First-principles data

Q: What does rev-vdW-DF2 give for HfTe₂ (No. 186)?
A: The density of states within about 0.2 eV of the Fermi level is 0.298 states/eV per atom.

Task: estimate the PBEsol result for MgZrZn (P4/nmm) (+3% shear strain between [100] and [001]).
Answer: density of states within about 0.2 eV of the Fermi level 0.554 states/eV per atom, energy relative to the unstrained cell 3.136 meV/atom and shear stress 1.725 GPa

Task: estimate the PBEsol result for SrNa2S2 (P-3m1).
Answer: mean electron effective mass 0.27 m_e

Q: What does PBEsol give for Mn3AuN (P-4m2)?
A: The lattice constant a is 3.916 Å, the lattice constant c is 3.804 Å, the density is 10.70 g/cm³ and the mean distance to the nearest neighbour is 2.081 Å.